Formula & Symmetry & System & Method & Remark & Result \\
\hline
O vacancy near the HfO$_{2}$/SiO$_{2}$/Si$_{0.75}$Ge$_{0.25}$(001) interface (Si$_{0.75}$Ge$_{0.25}$ strained to Si) & - & 0.3 Å into the Si0.75Ge0.25 from interface 1, the upper (001) face of Si0.75Ge0.25 against SiO2, total charge 0, reaction: Si-Si + H2S → Si-SH + H-Si & hybrid DFT (HSE06) & one path at one site in one model; an end point may not be fully relaxed; the path dips below its end; not checked against measurements & FS energy referenced to the separated reactants, neutral site and gas-phase H$_{2}$S 0.74 eV \\
(3-dimethylaminopropyl)dimethylindium adsorbed on hydroxylated bixbyite In2O3(111), with 3.4 bridging OH per nm² & - & intact molecule, surface coverage 0.56 nm^-2 & r2SCAN+rVV10 & partly dissociated, with a bond stretched by over 18%; electrons probably enter the slab's conduction band, so it's sensitive to the cell and method; a bond of the surface opens & min. d(In–O), adsorbate In to surface O 2.23 Å; min. d(C–O), adsorbate C to surface O 1.46 Å; largest change in indium-carbon bond length on adsorption 1.636 Å; largest change in indium-nitrogen bond length on adsorption 0.540 Å; largest Δr(C–C) upon adsorption -0.011 Å \\
amorphous SiO2 with 4.1 OH per nm² & - & band of the Si-O stretch of O bonded to Hf and Si (mixed with the symmetric Hf-O stretch of O bonded to Hf and Si; the higher in wavenumber of 2 such; one mode per cell) at the reacting site after the step O-H* + O-HfBr3* → (O)2HfBr2* + HBr (earlier: HfBr4 binds at O-H and loses Br as HBr), 1.5 nm² cell & DFT (PBEsol) & not checked against measurements; one small patch, and a learned potential made the glass; the product may have lower forms; rough, from few k-points & infrared intensity per cell, sum of the two in-plane polarizations 250 km/mol \\
Ge(110), with one H on each top Ge atom & - & etch step (*Ge)GeF3 + H2O(g) → *GeH + GeF3(OH)(g) (H2O breaking the last Ge-Ge back bond; once the site has reacted with 2 HF), 1.36 nm² cell & r2SCAN+rVV10 & its k-points omit Γ, so the gap may be too wide & highest occupied orbital energy of the initial slab on the absolute vacuum scale -5.46 eV; vacuum-referenced lowest unoccupied eigenvalue of the slab prior to the step -3.72 eV \\
amorphous In-Ga-Zn oxide (In:Ga:Zn = 2:3:1) & - & In atom (bonded to 5 O; 3.59 Å from the defect) at an O vacancy (charge 0; the missing O was bonded to 2 In and 2 Ga; nearest metals In at 1.9 Å, Ga at 1.9 Å, Ga at 2.4 Å, In at 2.4 Å and In at 3.6 Å) & LAK on r2SCAN geometries & such values missed their lab check, which had only other elements; a learned potential made the glass & C_Q(¹¹⁵In) 285 MHz \\
O* on Al/Ru-terminated RuAl(110) & - & - & RPBE//rev-vdW-DF2 & the same calculation in rev-vdW-DF2 missed its lab check & formation energy ΔE$_{f}$ with respect to gaseous H$_{2}$O and H$_{2}$ -0.28 eV \\
rutile GeO2 & P42/mnm & Hg on Ge's site, net spin 2 μB at charge 0 and 1 μB at charge -1 & HISS + one-dimensional multiphonon theory with HSE06 coupling & other routes probably dominate; such values missed their lab check badly, and real capture can be far faster & σ$_{p}$ (direct multiphonon, 300 K, q = -1) 1.2e-24 cm² \\
aluminum-doped Hf$_{0.25}$Zr$_{0.75}$O$_{2}$ in the polar Pca2_1 phase, Al on 12.5% of cation sites with compensating V_O on 3.12% of O sites & - & zero stress, one Zr$_{21}$Hf$_{7}$Al$_{4}$O$_{62}$ special quasirandom structure (SQS) & r2SCAN+rVV10 & not checked against measurements; a more distorted form of the stress-free polar phase is lower & average ion-clamped dielectric constant ε$_{∞}$ 4.73 \\